DFT results

[r2SCAN+rVV10] Si32P4O74 model of phosphosilicate glass with one phosphorus atom per eight silicon atoms, one NO molecule, most stable site in a single supercell, center 2.89 Å from the nearest unperturbed host atom, shortest guest–host distance d(N–O) = 2.70 Å (remark: not checked against measurements; the glass is a bond-switching model; the search can miss sites where the gas takes an electron or reacts): solution energy (from the free gas, negative if bound) = -0.35 eV, zero-point correction to the solution energy = 0.04 eV
[rev-vdW-DF2] Si2H6* → SiH3SiH2* + H* on Mo(110) already carrying 2.9 × 10¹⁴ (CH3)3CN/cm², surface cell area 1.75 nm² (remark: this method missed its lab check on clean surfaces' barriers; an adsorbed state may be short-lived; the saddle is mainly another motion than the bond's breaking): reverse activation barrier from the separately adsorbed products = 2.97 eV
[RPBE-D3//r2SCAN+rVV10] AsMe3 adsorbed on hydroxylated α-Al2O3(0001), with 15.3 bridging OH per nm², coverage 0.73 per nm², intact (remark: not checked against measurements): adsorption energy (negative if bound) = -0.54 eV
[r2SCAN+rVV10//rev-vdW-DF2] Ir(CH2CHCHCH2)(ads) → Ir(ads) + CH2CHCHCH2(ads) on Ir(211) (remark: the same calculation in rev-vdW-DF2 missed its lab check; the barrier may be too low, as DFT didn't follow the whole path; the saddle is mainly another motion than the bond's breaking): activation barrier from the adsorbed reactant = 0.95 eV